trigonal In2Ga3BSb6 in No. 156 / LDA / energy of formation 0.10 eV per atom
orthorhombic niobium tungsten selenide (NbWSe4) in No. 65 / r2SCAN (remark: doubtful: it includes the strain energy of another functional's geometry) / energy of formation -0.42 eV per atom
tetragonal sodium silver sulfide (NaAgS) in No. 139 / LAK / energy of formation -0.82 eV per atom
orthorhombic niobium digermanide (NbGe2) in No. 62 / PW91 (remark: doubtful: it includes the strain energy of another functional's geometry) / energy of formation -0.24 eV per atom [experiment: NbGe2 (hexagonal, P6222): formation enthalpy = -87.1 kJ/mol (298 K, derived from disproportionation temperature and thermodynamic data)]
orthorhombic ordered Sn0.4Si0.1Ge0.5 in No. 44 / rev-vdW-DF2 / energy of formation 0.07 eV per atom
CuInSe2 in I41/amd / r2SCAN / energy of formation -0.35 eV per atom [experiment: CuInSe2 (I-42d): formation enthalpy = -200 kJ/mol]
rhombohedral bismuth manganese iron oxide (Bi4Mn3FeO12) in No. 146 / PBE+U / energy of formation -1.76 eV per atom
hexagonal Na2NI in No. 187 / rev-vdW-DF2 (remark: doubtful: it includes the strain energy of another functional's geometry) / energy of formation -0.68 eV per atom